TaHfAlO<sub>x</sub> glass (Ta:Hf:Al = 83:10:7) | r²SCAN+rVV10 (remark: a learned potential made the glass) | density: 7.458 g cm⁻³ | E: 97.6 GPa | average coordination number of the cations: 5.62 | average bond length d<sub>avg</sub>: 1.970 Å | formation energy: -3.10 eV atom⁻¹